Simulation summary

Compound & Space group & Case & Theory & ΔE$_{sub}$ [eV] \\
\hline
CsCl-type ruthenium monosilicide & Pm$\bar{3}$m & point defect $\mathrm{As_{Ru}}$, on 1 of 16 sublattice sites & MACE-MPA-0 (machine-learned potential) & 4.57 \\
ZrZnInAl & Pmmm & point defect $\mathrm{Co_{Zn}}$, on 1 of 8 sublattice sites & DFT-PBEsol & 0.53 \\